Calculations on an In atom (neighbours O at 2.13, 2.17, 2.25 and 2.34 Å; nearest metal Ga at 3.32 Å; 3.38 Å from the defect) with the most spin in its sphere at an O vacancy holding one H (charge 0; as H on metal; the missing O was bonded to 1 In and 2 Ga; nearest metals In at 2.1 Å, Ga at 2.1 Å, Ga at 2.2 Å, Ga at 3.1 Å and In at 3.4 Å) in a-In-Ga-O (cation ratio In:Ga = 1:1) with LAK on r2SCAN geometries (remark: a learned potential made the glass; this form is never the stable one in HSE06) yield a net s spin on the atom (in its PAW sphere) of 0.201 electrons, a net p spin on the atom (in its PAW sphere) of 0.090 electrons and a net d spin on the atom (in its PAW sphere) of -0.004 electrons.
With r²SCAN, we obtain for the nearest metal to an H on metal at an O vacancy holding one H (charge -1; with two electrons trapped on metals) in a-In-Ga-O (cation ratio In:Ga = 2:1) (remark: such values missed their lab check; a learned potential made the glass; most sites may ionize in a larger cell; some sites aren't minima in HSE06; some sites include a lasting rearrangement of the glass; most sites are probably less stable than at charge +1) a size of the quadrupole coupling C_Q of ⁷¹Ga (mean over 15 sites where that is Ga) of 15.7 MHz, a size of the quadrupole coupling C_Q of ⁷¹Ga (lowest of 15 sites where that is Ga) of 7.7 MHz, a size of the quadrupole coupling C_Q of ⁷¹Ga (highest of 15 sites where that is Ga) of 34.5 MHz, a scatter (1σ) of the size of the quadrupole coupling C_Q of ⁷¹Ga (over 15 sites where that is Ga) of 8.9 MHz, a size of the quadrupole coupling C_Q of ⁷¹Ga (mean over the 5 sites where it's bonded to 3 O and 1 H) of 17.8 MHz and a size of the quadrupole coupling C_Q of ⁷¹Ga (mean over the 8 sites where it's bonded to 4 O and 1 H) of 16.1 MHz.
With LAK on r2SCAN geometries, we obtain for an O atom (bonded to 1 In, 1 Ga and 1 Zn; 3.64 Å from the defect) at an O vacancy holding one H (charge -1; as H on metal; the missing O was bonded to 1 In, 2 Ga and 1 Zn; nearest metals Ga at 1.8 Å, Ga at 2.2 Å, In at 2.5 Å, Ga at 3.0 Å and Zn at 3.2 Å) in amorphous In-Ga-Zn oxide (In:Ga:Zn = 3:2:1) (remark: such values missed their lab check; a learned potential made the glass; it may ionize in a larger cell; metals trap two of the electrons, and in HSE06 such forms are almost never as stable as charge +1; includes a lasting rearrangement of the glass) a quadrupole coupling C_Q of ¹⁷O of 3.99 MHz.
Calculations on diamond(100)-(2×1), with one H on each dimer atom, after adsorbing 1.0 HF per nm² (1.01 nm² cell) with r2SCAN+rVV10 (remark: a rebuilt layer, which a real surface needn't reach) yield a mean Bader charge (added F bonded to 1 C) of -0.69 e and a mean F-C bond length (added F bonded to 1 C) of 1.401 Å.
With PBEsol ΔSCF on r2SCAN+rVV10 geometries, we obtain for a Cl atom (bonded to C, and to Cu of the surface; one of 2 alike) of intact adsorbed CCl4 on bare Cu(111) slab (surface coverage 1.14 nm⁻²) (remark: not checked against measurements; at best metastable, as a reacted form is lower) a core-level Cl 2p3/2 binding-energy shift (relative to Cl bonded to C in gaseous CCl4, after adding the adsorbate-free surface's work function) of -2.02 eV.
Calculations on an O atom (bonded to 1 H at 0.97 Å and 2 Hf at 2.18 to 2.25 Å; bonded to the added H; 1.1 Å into the amorphous HfO2 from the interface) at an O vacancy with added 2 H (charge +4; 0.3 Å into the amorphous In3GaZn2O8 from the interface) in a stack of amorphous In3GaZn2O8 with an amorphous HfO2 overlayer with r2SCAN ΔSCF on HSE06 geometries (remark: atoms' shifts narrowly missed their lab check; one small model of the interface; includes a wider rearrangement of the stack; the passivant doesn't stay bonded at the defect) yield a core-level O 1s binding-energy shift (relative to the mean line inside the amorphous HfO2 without the defect) of 1.95 eV.
Calculations on a suspended 0.78 nm diameter [100]-oriented nanowire of CoSi in P213, no. 198 (wire stoichiometry Co10Si10, 20 atoms in the 1D unit cell, temperature 300 K, axial current flow) with r²SCAN (remark: not checked against measurements; magnetic here, unlike the bulk, perhaps spuriously; functionals differ widely on its moments; another spin state competes; another spin state is nearly tied, and may conduct very differently; very sensitive to the Fermi level) yield a ballistic conductance of 1.02 G₀, a ballistic conductance per cross-sectional area of 0.165 ×10¹⁵ S/m², a ratio to the bulk's ballistic conductance per area of 2.51, a ratio to the bulk's conductivity (at the same constant relaxation time) of 1.85 and a share of the ballistic conductance in the majority spin channel of 85 %.
Calculations on a Zn atom (bonded to 4 O; 2.97 Å from the defect) at interstitial H (charge -1; as a hydroxyl; nearest metals Zn at 2.4 Å, Zn at 2.4 Å, Zn at 2.7 Å, Zn at 2.8 Å and Zn at 2.9 Å) in a-In-Zn-O (cation ratio In:Zn = 1:3) with LAK on r2SCAN geometries (remark: such values missed their lab check; a learned potential made the glass; it may ionize in a larger cell; metals trap two of the electrons, and in HSE06 such forms are almost never as stable as charge +1; includes a lasting rearrangement of the glass) yield a quadrupole coupling C_Q of ⁶⁷Zn of -16.0 MHz.